Task: estimate the HSE result for HfVPt2 (space group Imma) (remark: doubtful: the cell and its end members may not have kept one structure).
Answer: energy relative to the composition-weighted average of HfPt and VPt in their P4/nmm forms 88.87 meV/atom